First-principles data

With HSE06, we obtain for Cs2TaVCl12 [No. 10] a mean interatomic distance between vanadium and its 6 nearest neighbouring atoms of 2.247 angstrom and a mean interatomic distance between tantalum and its 6 nearest neighbouring atoms of 2.352 angstrom.
Calculations on Ti3VO8 [C222] with r2SCAN yield a mean interatomic distance between vanadium and its 6 nearest neighbouring atoms of 1.926 angstrom.